Calculated properties

* Ag 2-atom cluster on α-cristobalite SiO₂(101) with 4.9 F per square nanometre, before reaction with the surface: PBEsol (remark: the same calculation in r2SCAN+rVV10 missed its lab check) energy of the heaped or upright form less the flat-lying form -0.01 eV
* free-standing (100) slab of antipolar orthorhombic (Pbca) ZrO₂ with 3 cation layers, Miller indices referred to a 10.1 × 5.3 × 5.1 Å cell, clean surface: r2SCAN+rVV10 (remark: not checked against measurements; it may have no barrier to the lower form; only metastable) average bond length of 2-fold coordinated O at the surface with the higher vacuum level 1.97 Å, avg. O Bader charge (bound to 2 cations, higher-E_vac face) -1.21 e, average bond length of 3-fold coordinated O at the surface with the higher vacuum level 2.19 Å, avg. O Bader charge (bound to 3 cations, higher-E_vac face) -1.36 e
* bare Mo(110), reaction MoO2Cl2 → MoO2Cl* + Cl* at a full inhibitor layer of (dimethylamino)trimethylsilane (bound by SiMe3(NMe2) → SiC5H14N* + ½ H2; 2.0 per nm²), less one molecule per cell,, 1.54 nm² cell: optB88-vdW//r2SCAN+rVV10 (remark: not checked against measurements) final-state energy with products adsorbed, relative to reactants at infinite separation -4.96 eV
* pristine Ru(0001), tetrakis(tert-butoxo)hafnium adsorbed on a full inhibitor layer of (dimethylamino)trimethylsilane (bound by SiMe3(NMe2) → SiC5H14N* + ½ H2; 1.9 per nm²), less one molecule per cell,, 1.57 nm² surface unit cell: transition-state theory on r2SCAN+rVV10 (remark: not checked against measurements; the inhibitors move aside, over an unknown barrier; with estimated vibrations) E_a(molecular desorption, 250 °C) in the Arrhenius rate law 1.13 eV, log10 A (s⁻¹), molecular desorption, 250 °C 20.8, log10 of the first-order rate constant for molecular desorption in s⁻¹ at 150 °C 7.4, log10 of the first-order rate constant for molecular desorption in s⁻¹ at 250 °C 10.0, log10 of the first-order rate constant for molecular desorption in s⁻¹ at 350 °C 11.7
* wurtzite GaN alloyed with Lu at 8.33% of the cation sites, (0001) film, ε_xx = ε_yy = -2%, single SQS cell (Ga₄₄Lu₄N₄₈), lowest unconstrained switching pathway found, 48 f.u. switched: LDA (remark: not checked against measurements) energy barrier to polarisation reversal, ΔE_b 117.3 meV per formula unit
* interstitial hydrogen in amorphous InGaZnO₄ quenched at 270 K/ps, mean across samples: HSE06 (relaxed in HSE06) + transition-state theory with r2SCAN prefactors (remark: a learned potential made the glass; the activation energy is too high, to judge by measurements) log10 D (cm²/s) at 100 °C, E_F at the CBM, with trapping in charge state -1 -19.2, log10 D (cm²/s) at 200 °C, E_F at the CBM, with trapping in charge state -1 -15.4, log10 D (cm²/s) at 300 °C, E_F at the CBM, with trapping in charge state -1 -12.9, log10 D (cm²/s) at 400 °C, E_F at the CBM, with trapping in charge state -1 -11.2
* Rh (space group Fm-3m), step along [011] on the (100) surface, unreconstructed, one layer high, from the vicinal (7 -1 1) surface with terraces 9.3 Å wide: RPBE on rescaled PBEsol geometries (remark: the same calculation in r2SCAN+rVV10 missed its lab check) E_step per period along the step 161 meV, formation energy per unit length of step edge 59.3 meV/Å
* scission of chemisorbed Ti(NH₃) into adsorbed Ti and adsorbed NH₃ on N/Ti-terminated TiN(100): harmonic transition-state theory on RPBE//rev-vdW-DF2 log10(k_f/s⁻¹) at 200 °C 5.2, log10(k_f/s⁻¹) at 300 °C 6.5, log10(k_f/s⁻¹) at 400 °C 7.4, base-10 logarithm of the per-site reverse rate constant in s⁻¹ at 300 °C and unit coverages 10.9
* a-HfO₂ with a surface OH coverage of 6.7 per nm², reaction O-H* + Ru(EtCp)2 → O-Ru(EtCp)* + EtCpH (Ru(EtCp)2 = bis(ethylcyclopentadienyl)ruthenium) at a full inhibitor layer of butanethiol (bound by BuSH + OH* → C4H9S* + H2O; 3.3 per nm²), 1.19 nm² surface unit cell: r2SCAN+rVV10 (remark: not checked against measurements; from a constrained structure, not a true saddle; one patch of a glass that a learned potential made) ΔE_TS (vs. separated reactants) 0.91 eV, ΔE‡ (from the adsorbed state) 1.72 eV, change in transition-state energy on inhibition, inhibited minus uninhibited, most favourable site on each surface 0.23 eV
* a-InZnO (In:Zn = 1:1), In atom (bonded to 5 O and 1 H; to 6 O without the defect; 2.20 Å from the defect) at an O vacancy holding one H (charge +1; as H on metal; the missing O was bonded to 3 In and 1 Zn; nearest metals Zn at 2.0 Å, In at 2.2 Å, In at 2.2 Å, In at 2.7 Å and Zn at 3.3 Å): HSE06 on r2SCAN geometries (remark: such values missed their lab check, which had only other elements; a learned potential made the glass) C_Q (e²qQ/h) of ¹¹⁵In -188 MHz
* reactant complex of the gas-phase reaction Al(CH3CH(CH3)O)(CH3)2 + SiH(NH2)3 → AlH(CH3)2 + Si(NH2)3(OCH(CH3)2), singlet; second reactant: a molecular model of a hydride on nitride; surface modeled: silicon nitride: ωB97M-V//ωB97X-D3(BJ) (remark: not checked against measurements) H(298 K) − ΣH(free reactants, 298 K) -110.0 kJ/mol
* 3C-SiC (space group F-43m), Fe on C's site, charge +1, 1 unpaired electron, Fe relaxed off the site, like an interstitial beside a vacancy, no free-carrier scattering: PBEsol (partly with r2SCAN force constants) + T-matrix and Boltzmann transport (remark: the same calculation in r2SCAN missed its lab check on dopants that give free carriers; the defect's scattering is probably a little low; leaves out scattering by the defect's spin or reorientation; may not be converged in the phonon mesh; from a small supercell, whose images affect the defect strongly; rough, as it relaxed to another structure than r2SCAN's; that move may be an artifact of one k-point; sensitive to a small gap between the defect's levels) 300 K lattice thermal conductivity at a defect density of 1E17 cm-3 479 W/m·K, lattice thermal conductivity at 300 K for a defect concentration of 1 × 10¹⁸ cm⁻³ 453 W/m·K, phonon contribution to the thermal conductivity at 300 K with 1 × 10¹⁹ defects per cm³ 329 W/m·K, lattice heat conductivity for 1 × 10²⁰ defects per cubic centimetre at 300 K 151 W/m·K
* amorphous In-Ga-Zn oxide (In:Ga:Zn = 4:2:3), Zn atom (bonded to 4 O; to 5 O without the defect; 2.72 Å from the defect) at an O vacancy (charge +2; the missing O was bonded to 1 In, 1 Ga and 2 Zn; nearest metals Zn at 2.1 Å, In at 2.5 Å, Ga at 2.6 Å, Zn at 2.7 Å and Zn at 3.5 Å): LAK on r2SCAN geometries (remark: such values missed their lab check; a learned potential made the glass; includes a lasting rearrangement of the glass) C_Q (e²qQ/h) of ⁶⁷Zn 32.2 MHz
* Si(100)-(2×1):Cl with Cl–Si–Si–Cl dimers, surface Cl atom (bonded to Mo of the adsorbate; 2.4 Å above the adsorbate-free surface's top heavy atom) beside reacted MoO2Cl2 (turned into Cl3MoO2 (with Cl from the slab, on Si)), θ = 0.85 nm⁻²: HSE06 ΔSCF on r2SCAN+rVV10 geometries (remark: its lab check passed, but had no case like this; other products may be lower; less sure, as electrons probably drifted into a level that the hole pulls down) Cl 2p3/2 BE (vs. E_vac of the adsorbate-free surface, one-point calibration to experiment) 204.30 eV
* pristine W(100), one impact of a neutral 25 eV He atom, incident along the normal, on a line that passes 1.65 Å from W at the top and 1.80 Å from W at the top, slab at 0 K: r2SCAN molecular dynamics (remark: not checked against measurements; one trajectory, not a mean) kinetic energy of the reflected helium atom 22.16 eV, kinetic energy of reflected helium normalised to its impact energy (E/E_0) 88.6 %, θ_out of reflected He w.r.t. the surface normal 39 degrees, scattering angle of reflected He relative to the incident direction 141 degrees
* bare C54-TiSi2(001), C atom (in C4F3; bonded to 2 C, and to Si and Ti of the surface) of reacted hexafluorobutadiene (split into C4F3 (on Si and Ti) and 3 × F (on Ti)), coverage 0.64 per nm²: r2SCAN on r2SCAN+rVV10 geometries (remark: the thin slab distorts; the surface is metastable, as it has a lower form; other products may be lower) Q_Bader of C (ground state) -0.68 e, QTAIM charge of C in the presence of the core hole, including the hole's charge -1.58 e, ΔN_Bader of the adsorbate (core-hole state minus ground state, overestimates charge transfer) 0.87
* uncovered Mo(110) compared with hydroxyl-covered monoclinic ZrO₂(1̄11), bridging OH density 4.5 nm⁻², initial uptake of MoO2Cl2 after the inhibitor acetylacetone (enol) (100 Pa; a full layer wherever it stays), partial pressure of the precursor: 10 Pa: transition-state theory on optB88-vdW//r2SCAN+rVV10 (no better than guessing on published processes) (remark: r2SCAN+rVV10 missed its lab check on sticking probabilities; first steps on ideal surfaces, not a film's selectivity; this approach missed its lab check on selectivity; uptake on Mo(110) is rough; uptake on ZrO2 may be too low) log10 of the Mo(110)/ZrO₂ uptake rate ratio at 250 °C 3.4, log10 of the Mo(110)/ZrO₂ uptake rate ratio at 400 °C 1.9
* AlMe2Cl adsorbed on bare β-Si3N4(10-10), coverage 0.76 per nm², reacted: split into AlCH3 (on N), CH3 (on Si) and Cl (on Si), 1 Al-C and 1 Al-Cl bonds opened: rev-vdW-DF2//r2SCAN+rVV10 (remark: not checked against measurements) reactive adsorption energy (against half a free [AlMe2Cl]2 molecule) -6.37 eV
* AlN, B_Al–V_Al center, charge 0, spin 3/2, about C1 symmetry, nucleus: Al with 4 N at 1.86 to 1.93 Å, 3.57 Å from the atom with the most spin: HSE06 (remark: the isotropic part lacks core polarization) principal ²⁷Al hyperfine coupling of smallest magnitude -8.02 MHz, aluminum-27 A-tensor principal value ranked second by magnitude -9.06 MHz, largest-magnitude principal value of the ²⁷Al hyperfine tensor -9.23 MHz
* Zn₂La (space group Imma, #74), structure optimized with r2SCAN, axes chosen so that b > c > a: r2SCAN + SOC + Boltzmann transport with a constant relaxation time (remark: the same calculation in r2SCAN missed its lab check on Hall coefficients for a constant mean free path) low-field ordinary Hall constant at 295 K for a field applied along the a direction (positive if hole-like) -0.088 ×10⁻¹⁰ m³/C, ordinary low-field Hall coefficient R_H for B ∥ b at 295 K (negative for electrons) -1.88 ×10⁻¹⁰ m³/C, initial slope dρ_H/dB of the ordinary Hall resistivity at 295 K for B ∥ c (negative if electron-like) 3.70 ×10⁻¹⁰ m³/C, ordinary Hall effect (OHE) coefficient averaged over orientations at 295 K (weak field, negative for electrons) 0.580 ×10⁻¹⁰ m³/C
* BN (space group F-43m), Mg on B's site, charge -1: HSE06 separation between the magnesium atom and each of its 4 nearest nitrogen atoms 1.81 Å, harmonic magnesium–nitrogen stretch constant for the 4 closest nitrogen atoms 21.6 eV/Å²
* substrate-free Hf₀.₅Zr₀.₅O₂ film 5 cation layers thick, cut parallel to the (111) plane of the monoclinic P21/c crystal, Hf/Zr in alternate layers, double-sided adsorption, 3 H₂O per side, cell area 49 Å²: r2SCAN+rVV10 (remark: not checked against measurements; sensitive to the arrangement of H) average bond length of 2-fold cation-coordinated OH at the termination with the lower vacuum level 2.14 Å, mean Bader charge on OH coordinated to 2 cations on the lower-vacuum-level side -0.68 e, average bond length d of H₂O with 1 cation neighbor on the lower-vacuum-level side 2.31 Å, average partial charge (Bader) on H₂O attached to 1 cation on the face where the vacuum level is lower 0.02 e
* gas-phase CO⁺ formation via e⁻ + MnCl(CO)₅ → MnCl(CO)₄ + CO⁺ + 2e⁻: r2SCAN-D4//ωB97X-D3(BJ) (remark: not checked against measurements) thermochemical threshold at 0 K 15.13 eV
* IrAl (space group Pm-3m), F migration by the interstitial mechanism, at the highest saddle for diffusion in three dimensions, F next to 3 Al and 2 Ir: r2SCAN (remark: the real crystal is probably full of vacancies, unlike this ideal one; rough, from a coarse k-mesh) trace of the relaxation volume tensor 14.9 Å³